Q: What does r²SCAN give for tetragonal CdInGaGeN4 (space group I-4, tetragonal)?
A: The volume is 13 Å3/atom.

Task: estimate the PET-OMat-S (machine-learned potential) result for Ti2W3Ni (space group C2) (at 8 GPa).
Answer: volume 15 Å3/atom

Q: What does r²SCAN give for monoclinic KGaS2 (space group C2, monoclinic)?
A: The volume is 31 Å3/atom.

Task: estimate the r²SCAN+D3(BJ) result for H3Se2 (space group P1) (at 4 GPa).
Answer: volume 13 Å3/atom